Calculated properties

| Compound | Case | Functional | Remark | Result |
|---|---|---|---|---|
| aqueous In-P scission with OH⁻ as the etching species (In(OH)2(H2O)-PH2 cluster for InP) | with 2 extra water molecules treated explicitly, 1 mol L⁻¹ etchant, via hydrolysis | ωB97M-V/SMD//B3LYP-D4 | this method missed its lab check; includes the metal's uptake of water; the metal may hold too few waters | electronic complexation energy (reactant complex minus separated reactants) -114.4 kJ mol⁻¹; electronic energy of the first transition state relative to the separated reactants (In-P breaks) -5.4 kJ/mol; electronic energy of the intermediate relative to the separated reactants (with the bond broken and no new group other than water on the metal) -12.6 kJ/mol; electronic energy of the second saddle point (H transfer) relative to the separated-reactant asymptote 0.5 kJ mol⁻¹; relative electronic energy of the product complex (separated reactants set to zero) -64.3 kJ mol⁻¹ |
| rupture of the Si–O linkage of Si(OH)2F-OH by H3PO4 acting together with H3O⁺ in water | explicit solvation by 3 extra waters, 1 molar etchant in preassociated form, associative channel | ωB97M-V/SMD//B3LYP-D4 | this method missed its lab check | electronic complexation energy (reactant complex minus separated reactants) -56.4 kJ mol⁻¹; electronic energy of transition state 1 (silicon–oxygen bond formation) referenced to the infinitely separated reactants -34.0 kJ mol⁻¹; electronic energy ΔE of the first intermediate (an adduct) with the separated reactants as zero -50.6 kJ mol⁻¹; electronic energy of the second saddle point (H transfer) relative to the separated-reactant asymptote -28.0 kJ mol⁻¹; ΔE_elec of INT2 (adduct) vs. separated reactants -35.8 kJ mol⁻¹; ΔE(IM3, adduct) relative to separated reactants -37.3 kJ mol⁻¹ |
| Sc–N bond cleavage in Sc(OH)F(H2O)-NHSc(OH)2(H2O) (a cluster model of ScN) by H3PO4 in aqueous solution | explicit solvation by 3 further H2O, 1 mol dm⁻³ etchant, mechanism in which the metal first coordinates the new ligand | ωB97M-V/SMD//B3LYP-D4 | this method missed its lab check; includes the metal's uptake of water; the metal may hold too few waters; forms with a further bridge, which can be much lower, were left out | electronic complexation energy (reactant complex minus separated reactants) -214.2 kJ mol⁻¹; electronic energy of transition state 1 (scandium–oxygen bond formation) referenced to the infinitely separated reactants -205.7 kJ mol⁻¹; electronic energy of the uncleaved intermediate with a new non-water group attached to the metal, relative to the sum of the isolated reactant energies -246.9 kJ mol⁻¹; electronic energy ΔEel of the second TS (H transfer with rupture of the Sc–N bond) referenced to the infinitely separated reactants -202.6 kJ mol⁻¹; relative electronic energy of the product complex (separated reactants set to zero) -307.2 kJ mol⁻¹ |
| Sc–N bond cleavage in ScF2(H2O)-NHSc(OH)2(H2O) (a cluster model of ScN) by H3PO4 in aqueous solution | explicit solvation by 3 further H2O, 1 mol dm⁻³ etchant, mechanism in which the metal first coordinates the new ligand | ωB97M-V/SMD//B3LYP-D4 | this method missed its lab check; includes the metal's uptake of water; the metal may hold too few waters; forms with a further bridge, which can be much lower, were left out | electronic complexation energy (reactant complex minus separated reactants) -201.4 kJ mol⁻¹; electronic energy of transition state 1 (scandium–oxygen bond formation) referenced to the infinitely separated reactants -198.0 kJ mol⁻¹; electronic energy of the uncleaved intermediate with a new non-water group attached to the metal, relative to the sum of the isolated reactant energies -245.7 kJ mol⁻¹; electronic energy ΔEel of the second TS (H transfer with rupture of the Sc–N bond) referenced to the infinitely separated reactants -184.3 kJ mol⁻¹; relative electronic energy of the product complex (separated reactants set to zero) -293.9 kJ mol⁻¹ |
| OH⁻ + N(CH3)4⁺ cleavage of the Si-O bond, borosilicate glass cluster model Si(OH)3-OB(OH)2, in water | explicit solvation by 3 extra waters, 1 molar etchant in preassociated form, associative channel | ωB97M-V/SMD//B3LYP-D4 | this method missed its lab check | electronic complexation energy (reactant complex minus separated reactants) -108.8 kJ mol⁻¹; Eel(TS1) − Eel(separated reactants) for Si–O bond formation with 2 H transfers -52.4 kJ mol⁻¹; electronic energy change on forming the intermediate adduct from the isolated reactants -97.8 kJ mol⁻¹; relative electronic energy of TS2 (Si-O scission, separated reactants as zero) -69.4 kJ mol⁻¹; relative electronic energy of the product complex (separated reactants set to zero) -104.9 kJ mol⁻¹ |
| Ge–Si bond cleavage in Ge(SiH3)(OH)F-SiH3 (a cluster model of SiGe) by HF in aqueous solution | 3 extra explicit H2O, [etchant] = 1 M, associative pathway | ωB97M-V/SMD//B3LYP-D4 | this method missed its lab check | electronic complexation energy (reactant complex minus separated reactants) -31.2 kJ mol⁻¹; electronic energy of the first transition state (Ge–F bond formation with hydrogen transfer) with respect to the isolated reactants -26.5 kJ mol⁻¹; electronic energy ΔE of the first intermediate (an adduct) with the separated reactants as zero -29.3 kJ mol⁻¹; relative electronic energy of TS2 (Ge-Si scission, separated reactants as zero) 104.5 kJ mol⁻¹; electronic energy of the second intermediate (bond cleaved, new group on the central atom) relative to the separated reactants 104.4 kJ mol⁻¹; electronic energy change from the separate reactants to transition state 3 (2 hydrogen transfers) 111.1 kJ mol⁻¹ |
| reaction in which aqueous acid, as H3O⁺, hydrolyzes the Ge–N bond of a GeF3-NHGe(OH)3 cluster mimicking an oxidized germanium nitride surface | 3 extra explicit H2O, [etchant] = 1 M, associative pathway | ωB97M-V/SMD//B3LYP-D4 | this method missed its lab check; probably too high, as the hydronium must stay beside the bond | electronic complexation energy (reactant complex minus separated reactants) -39.4 kJ mol⁻¹; electronic energy of transition state 1 (germanium–oxygen bond formation) referenced to the infinitely separated reactants -40.9 kJ mol⁻¹; electronic energy ΔE of the first intermediate (an adduct) with the separated reactants as zero -66.9 kJ mol⁻¹; electronic energy of the second saddle point (H transfer) relative to the separated-reactant asymptote -53.1 kJ mol⁻¹; ΔE_elec of INT2 (adduct) vs. separated reactants -83.8 kJ mol⁻¹; electronic energy of TS3 (H transfer) relative to the separated reactants -83.8 kJ mol⁻¹ |
| the aqueous cleavage of the Ga-N bond of Ga(OH)F(H2O)-NHGa(OH)2(H2O) (a cluster model of GaN) by water | 3 further explicit waters, in pure water, hydrolysis | ωB97M-V/SMD//B3LYP-D4 | this method missed its lab check; includes the metal's uptake of water; the metal may hold too few waters; forms with a further bridge, which can be much lower, were left out | electronic complexation energy (reactant complex minus separated reactants) -68.0 kJ mol⁻¹; electronic energy of the Ga–N bond-breaking TS with respect to the isolated reactants -9.6 kJ mol⁻¹; relative electronic energy of the product complex (separated reactants set to zero) -79.1 kJ mol⁻¹ |
| Si–O bond scission in Si(CH3)(OH)2-OSiH3, a molecular model of low-k organosilicate glass, via acidic hydrolysis with H3O⁺ in water | 6 extra explicit H2O, [etchant] = 1 M, associative pathway | ωB97M-V/SMD//B3LYP-D4 | this method missed its lab check; probably too high, as the hydronium must stay beside the bond | electronic complexation energy (reactant complex minus separated reactants) -51.5 kJ mol⁻¹; electronic energy of the first transition state (Si–O bond formation with hydrogen transfer) with respect to the isolated reactants 13.0 kJ mol⁻¹; electronic energy change on forming the intermediate adduct from the isolated reactants 8.8 kJ mol⁻¹; relative electronic energy of TS2 (Si-O scission, separated reactants as zero) 16.4 kJ mol⁻¹; relative electronic energy of the product complex (separated reactants set to zero) -28.1 kJ mol⁻¹ |
| aqueous oxidation of the Ge-Si bond of Ge(OH)-Si at a corner of a ten-atom cage cut from silicon and capped with H, as on a (111) face, with Si elsewhere (a cluster model of SiGe) by HO2⁻ | 3 extra explicit H2O, [etchant] = 1 M, multistep oxidation pathway | ωB97M-V/SMD//B3LYP-D4 | this method missed its lab check | electronic complexation energy (reactant complex minus separated reactants) -48.1 kJ mol⁻¹; electronic energy of transition state 1 (silicon–oxygen bond formation) referenced to the infinitely separated reactants -30.7 kJ mol⁻¹; E(Int) − E(separated reactants), bond intact -68.3 kJ mol⁻¹; electronic energy of the second transition state relative to the separated reactants (Ge-O forms, Ge-Si breaks and O-O breaks) -36.6 kJ/mol; relative electronic energy of the product complex (separated reactants set to zero) -478.0 kJ mol⁻¹ |
| the aqueous cleavage of the Si-O bond of Si(OSiH3)(OH)2-OSiH3 (a cluster model of SiO2) by HF2⁻ | 6 further explicit waters, etchant at 1 mol/L, associative path | ωB97M-V/SMD//B3LYP-D4 | this method missed its lab check | electronic complexation energy (reactant complex minus separated reactants) -44.4 kJ mol⁻¹; electronic energy of transition state 1 (silicon–fluorine bond formation) referenced to the infinitely separated reactants -30.4 kJ mol⁻¹; electronic energy ΔE of the first intermediate (an adduct) with the separated reactants as zero -37.5 kJ mol⁻¹; electronic energy of the second saddle point (H transfer) relative to the separated-reactant asymptote -34.3 kJ mol⁻¹; ΔE_elec of INT2 (adduct) vs. separated reactants -42.8 kJ mol⁻¹; electronic energy of TS3 (Si-O bond cleavage) relative to the separated reactants -40.2 kJ mol⁻¹ |
| wet hydrolysis step breaking the Si–C bond of SiF3–C2H5, a low-k film cluster model with or without prior plasma exposure | associative pathway in pure water, 3 extra explicit H2O | ωB97M-V/SMD//B3LYP-D4 | this method missed its lab check | electronic complexation energy (reactant complex minus separated reactants) -20.0 kJ mol⁻¹; electronic energy of transition state 1 (silicon–oxygen bond formation) referenced to the infinitely separated reactants -10.1 kJ mol⁻¹; electronic energy change on forming the intermediate adduct from the isolated reactants -19.6 kJ mol⁻¹; electronic energy of TS2 (Si–C bond cleavage and 2 H transfers) relative to separated reactants 104.6 kJ mol⁻¹; relative electronic energy of the product complex (separated reactants set to zero) -98.2 kJ mol⁻¹ |
| aqueous oxidation of the Si-Si bond of SiH2-SiH2 in the ring SiH2(SiH2)4 (a cluster model of amorphous silicon) by peracetic acid | 3 extra explicit H2O, [etchant] = 1 M, multistep oxidation pathway | ωB97M-V/SMD//B3LYP-D4 | this method missed its lab check | electronic complexation energy (reactant complex minus separated reactants) -35.6 kJ mol⁻¹; Eel(TS1) − Eel(separated reactants) for Si–O bond formation with 3 H transfers 45.4 kJ mol⁻¹; electronic energy change on forming the intermediate adduct from the isolated reactants 42.5 kJ mol⁻¹; ΔE(TS2) relative to separated reactants, Si-O formation with Si-Si and O-O cleavage and H transfer 53.3 kJ mol⁻¹; relative electronic energy of the product complex (separated reactants set to zero) -534.5 kJ mol⁻¹ |
| Hf–O bond cleavage in Hf(OH)F2-OHf(OH)3 (a cluster model of HfO2) by HF in aqueous solution | explicit solvation by 3 further H2O, 1 mol dm⁻³ etchant, mechanism in which the metal first coordinates the new ligand | ωB97M-V/SMD//B3LYP-D4 | this method missed its lab check; includes the metal's uptake of water; the metal may hold too few waters; forms with a further bridge, which can be much lower, were left out | electronic complexation energy (reactant complex minus separated reactants) -165.4 kJ mol⁻¹; electronic energy of the first transition state (Hf–F bond formation with hydrogen transfer) with respect to the isolated reactants -142.3 kJ mol⁻¹; electronic energy of the uncleaved intermediate with a new non-water group attached to the metal, relative to the sum of the isolated reactant energies -238.5 kJ mol⁻¹; relative electronic energy of TS2 (Hf-O scission, separated reactants as zero) -171.8 kJ mol⁻¹; relative electronic energy of the product complex (separated reactants set to zero) -191.5 kJ mol⁻¹ |
| aqueous Mo–N bond cleavage by H2O2 (O–O bond intact) in the MoO2(OH)-NHMoO2OH cluster model of an oxidized molybdenum nitride surface | explicit solvation by 3 further H2O, 1 mol dm⁻³ etchant, mechanism in which the metal first coordinates the new ligand | ωB97M-V/SMD//B3LYP-D4 | this method missed its lab check; includes the metal's uptake of water; the metal may hold too few waters; forms with a further bridge, which can be much lower, were left out | electronic complexation energy (reactant complex minus separated reactants) -100.0 kJ mol⁻¹; electronic energy of transition state 1 (molybdenum–oxygen bond formation) referenced to the infinitely separated reactants -86.2 kJ mol⁻¹; first-intermediate electronic energy (after the metal binds a new group other than water, before bond cleavage) referenced to the reactants at infinite separation -93.6 kJ mol⁻¹; electronic energy of the second saddle point (H transfer) relative to the separated-reactant asymptote -63.3 kJ mol⁻¹; second-intermediate electronic energy (bond not yet cleaved, incoming non-water group coordinated to the metal, zero at infinitely separated reactants) -89.7 kJ mol⁻¹; electronic energy of TS3 (Mo-N bond cleavage) relative to the separated reactants -64.1 kJ mol⁻¹ |